{"formula": "TaIrZn", "sg": "Cmcm", "xc": "r²SCAN", "DOS at the Fermi level (SOC included) [per eV per atom]": 0.38, "cohesive energy with SOC [eV per atom]": 5.64}
{"formula": "NbRhTe5", "sg": "Cmcm", "xc": "r2SCAN+rVV10", "DOS at the Fermi level (SOC included) [per eV per atom]": 0.39}
{"formula": "CoSn₂ (cobalt distannide)", "sg": "Fm-3m", "xc": "r²SCAN", "DOS at the Fermi level (SOC included) [per eV per atom]": 0.56}
{"formula": "Y₂Ni₂Pt₅Ga", "sg": "P4/mbm", "xc": "r²SCAN", "DOS at the Fermi level (SOC included) [per eV per atom]": 0.63}
{"formula": "SrPt₄Ga₆", "sg": "P-6m2", "xc": "r²SCAN", "DOS at the Fermi level (SOC included) [per eV per atom]": 0.37}
{"formula": "VW₃Mo₄", "sg": "Pmmm", "xc": "r²SCAN", "DOS at the Fermi level (SOC included) [per eV per atom]": 0.45}
{"formula": "FeI₂Cl₂", "sg": "Cmmm", "xc": "r2SCAN+U+rVV10", "DOS at the Fermi level (SOC included) [per eV per atom]": 0.13}
{"formula": "PbCu₂MnCl₈", "sg": "P-1", "xc": "r2SCAN+U+rVV10", "DOS at the Fermi level (SOC included) [per eV per atom]": 0.28}
{"formula": "MgPt₂In₃", "sg": "Pmc2₁", "xc": "r²SCAN", "DOS at the Fermi level (SOC included) [per eV per atom]": 0.25}
{"formula": "BaPdPuSe₃", "sg": "Cmcm", "xc": "r2SCAN+rVV10", "DOS at the Fermi level (SOC included) [per eV per atom]": 0.31}
{"formula": "Mn2PtGe", "sg": "P4/mmm", "xc": "r²SCAN", "DOS at the Fermi level (SOC included) [per eV per atom]": 0.43}
{"formula": "IrSi₆₄", "sg": "R-3m", "xc": "r²SCAN", "DOS at the Fermi level (SOC included) [per eV per atom]": 0.14, "cohesive energy with SOC [eV per atom]": 4.64}